polar Pca2_1 Hf0.5Zr0.5O2(001) slab between the Ti faces of two TiN(111) electrodes shorted together, 8 cation planes thick, ordered alloy, rock-salt TiN strained to fit the film, abrupt single-domain model, polarization counted from cubic fluorite, with Nb in place of the metal of the electrode's first plane at its top interface, polarized toward the top interface, at the interface that the polarization points away from by r2SCAN+rVV10 (remark: not checked against measurements) => areal density of contacts between hafnium in the film and titanium in the electrode 13.9 per nm², shortest Hf(film)–Ti(electrode) distance 2.96 Å, mean interfacial bond length between film Hf and electrode Ti 3.48 Å